Calculated properties

## first-order saddle point on the gas-phase ligand-exchange pathway from MoO2I2 + Si2H6 to MoH(O)2I + SiH3SiH2I, singlet PES
ωB97X-D3(BJ) results
distance between the Mo and I atoms of the bond being broken: 2.79 Å
Mayer bond order of the scissile molybdenum–iodine bond: 0.72
distance between the Si and H atoms of the bond being broken: 1.76 Å
Mayer bond order of the scissile silicon–hydrogen bond: 0.34
length of the forming Mo–H bond: 1.76 Å
Mayer bond order of the forming Mo-H bond: 0.54

## the product complex of the gas-phase ligand exchange MoI4 + AlH3 → MoHI3 + AlH2I, triplet
ωB97X-D3(BJ) results
Mo-I bond length (bond that breaks during the reaction): 4.68 Å
Mayer bond order (MBO) of the Mo–I bond cleaved during the reaction: 0.00
Al-H bond length (bond that breaks during the reaction): 3.34 Å
Mayer bond order (MBO) of the Al–H bond cleaved during the reaction: 0.00
distance between the Mo and H atoms that become bonded in the reaction: 1.65 Å
molybdenum-hydrogen bond order from Mayer analysis for the bond that the reaction forms: 0.97

## gas-phase formation of MoH(O)2I and SiHCl2I from MoO2I2 and SiH2Cl2 via ligand exchange
ωB97X-D3(BJ) results
r(Mo–I) of the reacting bond in the first reactant: 2.57 Å
MBO of the reacting Mo–I bond in reactant 1: 1.12
Hirshfeld charge of Mo in the first reactant: 0.75 e
reacting Si-H bond distance in reactant 2: 1.47 Å
MBO(Si–H) for the reacting bond in the second reactant: 0.94
net atomic charge of Si in the second reactant from Hirshfeld analysis: 0.35 e

## an intermediate of the gas-phase ligand exchange MoI4 + AlH3 → MoHI3 + AlH2I, triplet, with both the old and the new bonds, off the path
ωB97X-D3(BJ) results
Mo-I bond length (bond that breaks during the reaction): 2.64 Å
Mayer bond order (MBO) of the Mo–I bond cleaved during the reaction: 0.91
Al-H bond length (bond that breaks during the reaction): 1.67 Å
Mayer bond order (MBO) of the Al–H bond cleaved during the reaction: 0.45
distance between the Mo and H atoms that become bonded in the reaction: 1.82 Å
molybdenum-hydrogen bond order from Mayer analysis for the bond that the reaction forms: 0.44

## intermediate of the gas-phase abstraction MoO2I2 + CH3 → MoO2I + CH3I, doublet, with both the old and the new bonds
ωB97X-D3(BJ) results
Mo-I bond length (bond that breaks during the reaction): 2.69 Å
Mayer bond order (MBO) of the Mo–I bond cleaved during the reaction: 0.63
distance between the C and I atoms that become bonded in the reaction: 2.12 Å
carbon-iodine bond order from Mayer analysis for the bond that the reaction forms: 1.01

## gas-phase MoO2I2···AlCl3 adduct formed prior to ligand exchange to MoO2ClI and AlCl2I, in the singlet electronic state
ωB97X-D3(BJ) results
Mo-I bond length (bond that breaks during the reaction): 2.55 Å
Mayer bond order (MBO) of the Mo–I bond cleaved during the reaction: 1.29
Al-Cl bond length (bond that breaks during the reaction): 2.17 Å
Mayer bond order (MBO) of the Al–Cl bond cleaved during the reaction: 0.84
distance between the Mo and Cl atoms that become bonded in the reaction: 2.86 Å
molybdenum-chlorine bond order from Mayer analysis for the bond that the reaction forms: 0.38

## product complex of the vapor-phase ligand redistribution MoI4 + Al(CH3)3 → Mo(CH3)I3 + Al(CH3)2I, triplet state
ωB97X-D3(BJ) results
Mo-I bond length (bond that breaks during the reaction): 2.80 Å
Mayer bond order (MBO) of the Mo–I bond cleaved during the reaction: 0.68
Al-C bond length (bond that breaks during the reaction): 4.34 Å
Mayer bond order (MBO) of the Al–C bond cleaved during the reaction: 0.00
distance between the Mo and C atoms that become bonded in the reaction: 2.06 Å
molybdenum-carbon bond order from Mayer analysis for the bond that the reaction forms: 1.20

## the gas-phase ligand exchange MoOCl4 + AlI3 → MoOCl3I + AlClI2
ωB97X-D3(BJ) results
length of the newly formed Mo–I bond in the first product: 2.63 Å
Mayer's bond order for the new molybdenum-iodine bond in the first-listed product: 1.18
Hirshfeld charge q(Mo) in the first product: 0.76 e

## abstraction TS for MoO2I2(g) + SiCl3(g) → MoO2I(g) + SiCl3I(g), on the doublet surface
ωB97X-D3(BJ) results
distance between the Mo and I atoms of the bond being broken: 2.58 Å
Mayer bond order of the scissile molybdenum–iodine bond: 1.05
length of the forming Si–I bond: 3.03 Å
Mayer bond order of the forming Si-I bond: 0.32

## gas-phase protolysis MoH2Cp2 + HI → MoH2CpI + CpH
ωB97X-D3(BJ) results
length of the newly formed Mo–I bond in the first product: 2.57 Å
Mayer's bond order for the new molybdenum-iodine bond in the first-listed product: 1.07
Hirshfeld charge q(Mo) in the first product: 0.35 e
H-C bond length in the second product (bond formed by the reaction): 1.11 Å
Mayer bond order (MBO) of the newly formed H–C bond in the second product: 0.92

## reactant complex (RC) of the protolysis MoO2I2(g) + N2H4(g) → MoO2(NH2NH)I(g) + HI(g), in the singlet electronic state
ωB97X-D3(BJ) results
Mo-I bond length (bond that breaks during the reaction): 2.69 Å
Mayer bond order (MBO) of the Mo–I bond cleaved during the reaction: 0.98
H-N bond length (bond that breaks during the reaction): 1.02 Å
Mayer bond order (MBO) of the H–N bond cleaved during the reaction: 0.95
distance between the Mo and N atoms that become bonded in the reaction: 2.28 Å
molybdenum-nitrogen bond order from Mayer analysis for the bond that the reaction forms: 0.48

## the reactant complex of the gas-phase abstraction MoO2I2 + H → MoO2I + HI, doublet
ωB97X-D3(BJ) results
Mo-I bond length (bond that breaks during the reaction): 2.73 Å
Mayer bond order (MBO) of the Mo–I bond cleaved during the reaction: 0.78
distance between the H and I atoms that become bonded in the reaction: 1.98 Å
hydrogen-iodine bond order from Mayer analysis for the bond that the reaction forms: 0.36